DFT results

## rubidium hexafluorohafnate(IV) in R-3
PBE0 results
magnetization M: 0.0 μ_B/atom

## TlBaSnSbTe5 in Cmc2_1
r²SCAN+rVV10 results
magnetization M: 0.0 μ_B/atom

## Ba3Nb2O8 in R-3
r²SCAN+rVV10 results
magnetization M: 0.0 μ_B/atom

## γ-ferrous orthosilicate
PBE+U results
magnetization M: 0.0 μ_B/atom

## Bi4(Te2O10)(IO3)2Cl2 in Cc
DFT (r2SCAN) results
magnetization M: 0.0 μ_B/atom

## LaNCl in C2/m
r²SCAN+rVV10 results
magnetization M: 0.0 μ_B/atom

## PrPdSb2 in P4/nmm
r²SCAN+rVV10 results
remark: 4f moments left out
magnetization M: 0.0 μ_B/atom

## W2CCl2 in R-3m
r²SCAN+rVV10 results
magnetization M: 0.0 μ_B/atom

## Li4Ag2In in C2/m
DFT (PBEsol) results
magnetization M: 0.0 μ_B/atom

## calcium heptafluorotantalate in Imma
hybrid DFT (HSE06) results
magnetization M: 0.0 μ_B/atom

## vanadium pentabromide in C2/m
r²SCAN+D4 results
magnetization M: 0.0 μ_B/atom

## Cs3PdSb in Cmcm
r²SCAN+rVV10 results
magnetization M: 0.1 μ_B/atom

## Li4CaAs2 in R-3m
r²SCAN+rVV10 results
magnetization M: 0.0 μ_B/atom

## YAgZnAs2 in P3m1
r²SCAN+rVV10 results
magnetization M: 0.0 μ_B/atom

## LuIrBe in P6_3/mmc
DFT (r2SCAN) results
magnetization M: 0.0 μ_B/atom

## Sm3AuO6 in P-1
DFT (PBE) results
remark: 4f moments left out
magnetization M: 0.0 μ_B/atom

## titanium(III) oxyfluoride in P2_1/c
r²SCAN+U results
magnetization M: 0.0 μ_B/atom

## Rb3ScAs2O6 in P-3m1
DFT (r2SCAN) results
magnetization M: 0.0 μ_B/atom

## SrHf2O4F2 in P2_1/c
r²SCAN+rVV10 results
magnetization M: 0.0 μ_B/atom

## Li2CuN in Pna2_1
DFT (r2SCAN) results
magnetization M: 0.0 μ_B/atom

## ZrTe4Cl4 in Cm
r²SCAN+D4 results
magnetization M: 0.0 μ_B/atom

## NiMn4O8 in R-3m
r²SCAN+rVV10 results
magnetization M: 0.5 μ_B/atom

## Zr2TaC3 in Immm
DFT (PBE) results
magnetization M: 0.0 μ_B/atom

## Cr2SbAsO6 in R3
DFT (r2SCAN) results
magnetization M: 0.0 μ_B/atom

## Lu2SbSe2I5 in Pm
rev-vdW-DF2 results
magnetization M: 0.0 μ_B/atom

## ThPtSi in I4_1md
DFT (r2SCAN) results
magnetization M: 0.0 μ_B/atom

## ZrV2N2 in P-421m
DFT (PBE) results
magnetization M: 0.0 μ_B/atom

## Li9Cr3N8 in Pmm2
DFT (r2SCAN) results
magnetization M: 0.0 μ_B/atom

## RbCuHfSe3 in Cmcm
DFT (PBE) results
magnetization M: 0.0 μ_B/atom

## Li7PaO6 in R3
DFT (r2SCAN) results
magnetization M: 0.0 μ_B/atom

## Li2MnTeO6 in Pnn2
DFT (PBE) results
magnetization M: 0.0 μ_B/atom

## Cs5BiO5 in Cm
DFT (r2SCAN) results
magnetization M: 0.0 μ_B/atom